Computed values

Q: What does r2SCAN shifted to the HSE06 gap give for monoclinic EuHfF7 [No. 4]?
A: The n(589 nm) at 13° from the a axis is 1.43, the refractive index for 589 nm light polarised parallel to the b-axis is 1.44 and the refractive index at 589 nm at 26° to the c axis is 1.45.

Q: What does r2SCAN+U shifted to the HSE06 gap give for monoclinic MgTi11O20 [No. 6]?
A: The n(589 nm) at 52° from the a axis is 1.78, the refractive index for 589 nm light polarised parallel to the b-axis is 1.98 and the refractive index at 589 nm at 32° to the c axis is 2.18.